1. reaction Hf(CH3O)(MeCp)(CH3)* → Hf(CH3O)(MeCp)* + CH3* on Hf/N-terminated HfN(100): harmonic transition-state theory on optB88-vdW//rev-vdW-DF2 (remark: the same calculation in rev-vdW-DF2 missed its lab check on barriers; the saddle has no imaginary mode on a rigid slab) decadic logarithm of the forward rate coefficient in s⁻¹ at 200 °C 5.9, decadic logarithm of the forward rate coefficient in s⁻¹ at 300 °C 7.1, decadic logarithm of the forward rate coefficient in s⁻¹ at 400 °C 7.9, 300 °C reverse rate constant per site at unit coverages, log10(k/s⁻¹) 7.1
2. amorphous HfO2 with 6.7 OH per nm², then modified (OH replaced by Cl: 6.7 per nm²), recoil ejection of HfCl from the surface, kick along the outward normal to the group HfCl as a whole with ligands that it shared with its neighbours, which has 3 Hf-O, 3 Hf-Cl and 1 Cl-Hf bonds to the surface and whose Hf lies 3.66 Å below the highest atom, 1.19 nm² cell at 0 K: PBEsol on r²SCAN geometries (remark: not checked against measurements; a learned potential made the glass) single-point removal energy of neutral HfCl with no geometry optimization 18.96 eV
3. the reaction CHCN* → CH* + CN* on Al/Cu-terminated η2-CuAl(001) (axes b < c < a): harmonic transition-state theory on rev-vdW-DF2 (remark: this method missed its lab check on barriers) decadic logarithm of the forward rate coefficient in s⁻¹ at 200 °C -8.2, decadic logarithm of the forward rate coefficient in s⁻¹ at 300 °C -4.4, decadic logarithm of the forward rate coefficient in s⁻¹ at 400 °C -1.7, 300 °C reverse rate constant per site at unit coverages, log10(k/s⁻¹) 0.5
4. hydroxylated α-Al2O3(0001), with 15.3 bridging OH per nm², reaction O-H* + SiI4 → O-SiI3* + HI (first ligand exchange), slab area 1.37 nm² per cell: r²SCAN+rVV10 (remark: this method missed its lab check on barriers) barrier height ΔE‡ referenced to the adsorbed reactant state 1.34 eV, energy of the transition state with respect to the infinitely separated reactants 0.73 eV, backward barrier from an intermediate 1.60 eV, effective barrier with desorption included (largest climb from any state to a later one along the reaction path) 1.34 eV
5. wet-chemical oxidation of silicon by an aqueous HF/H2O2 mixture as modeled at the Si-Si bond of the SiF3-SiH3 cluster, 3 extra waters included explicitly, relative to the preassociated etchant at 1 M, multistep oxidation path: B3LYP-D4/C-PCM (remark: this method missed its lab check) Gibbs free energy increase at 25 °C between the two points that define the ωB97M-V barrier 45.8 kJ/mol
6. adsorbed I on CH2CHCH2-precovered (2.9 nm⁻²) Ni-terminated δ-Ni2Si(100) (cell axes ordered b < a < c), cell cross-section 1.05 nm^2: optB88-vdW//rev-vdW-DF2 (remark: the same calculation in rev-vdW-DF2 missed its lab check on clean surfaces; the layer rearranges into a higher form than its reference, and a lower one may exist) ΔE_ads (negative for stable adsorption) -2.59 eV, adsorption energy relative to that on the clean surface (positive = destabilized) 0.47 eV
7. oxygen interstitial near the heterointerface of an amorphous Al2O3 film on amorphous In3GaZn2O8, 6.2 Å into the amorphous In3GaZn2O8 from interface 2, bonded to 1 In + 2 O at charge +2, bonded to 2 In + 1 Zn at charge -2, Fermi level at the VBM of amorphous In3GaZn2O8, against O2 molecules: HSE06 (remark: one site in one model; not checked against measurements) formation energy of the +1 charge state -0.44 eV, formation energy of the 0 charge state 0.59 eV
8. otherwise hydrogen-terminated Si(110) surface, band of the bend of SiH bonded to Ge and two Si (2 modes per cell) at the reacting site after the step B2H6(g) → BH3* + BH3(g) (at two bonded surface atoms (bare Ge and bare Ge)), supercell cross-section 1.3 nm²: r²SCAN+rVV10 (remark: not checked against measurements; the product may have lower forms) out-of-plane IR intensity per cell 0.8 km/mol
9. amorphous ternary oxide containing indium and zinc in a mole ratio of 1 to 2, O atom (neighbours Zn at 2.07 Å (which has 3 O), Zn at 2.07 Å (4 O), Zn at 2.11 Å (5 O), Zn at 2.13 Å (5 O), Zn at 2.32 Å (5 O); 2.67 Å from the defect) at an O vacancy (charge 0; the missing O was bonded to 4 Zn; nearest metals Zn at 1.4 Å, Zn at 1.6 Å, Zn at 1.7 Å, Zn at 2.3 Å and Zn at 3.1 Å): r²SCAN (remark: such values missed their lab check; a learned potential made the glass) ¹⁷O quadrupolar coupling constant C_Q -2.19 MHz, asymmetry ηQ of the quadrupole coupling tensor 0.73
10. orthorhombic Sb2Se3 [Pnma], interstitial Pt: r²SCAN+rVV10 with HSE06 band edges (remark: a lower state may be missing) 0–0 transition energy for hole capture starting from charge state +1 0.75 eV
11. OsSi [Pm-3m], free-standing 0.21 nm thick (110) film, 1 atomic layer, 300 K, current along [1-10]: r²SCAN (remark: not checked against measurements; magnetic here, unlike the bulk, perhaps spuriously) width-normalized ballistic conductance 4.18 G₀/nm, ballistic electrical conductance divided by cross-section area 1.56 ×10¹⁵ S/m², ballistic conductance per unit area relative to bulk 3.41, (σ/τ)/(σ/τ)_bulk at equal constant τ 3.59, G↑/(G↑ + G↓) in the ballistic limit (↑ = majority spin) 49 %
12. orthorhombic SrBi2Ta2O9 [Cmc2_1, no. 36], Sc-on-Ta substitution: r²SCAN closest scandium–oxygen distance, charge state 0 2.00 Å, off-centre displacement of the Sc atom at charge 0 0.18 Å, closest scandium–oxygen distance, charge state -2 2.02 Å, off-centre displacement of the Sc atom at charge -2 0.04 Å